Crystal & Symmetry & Theory & Remark & ΔE$_{f}$ [eV per atom] \\
\hline
PbSiAs$_{2}$ & I$\bar{4}$2d & PET-OMAD-S (machine-learned potential) & - & 0.07 \\
Nb2Al & Fmmm & hybrid DFT (HSE06) & doubtful: it includes the strain energy of another functional's geometry & -0.25 \\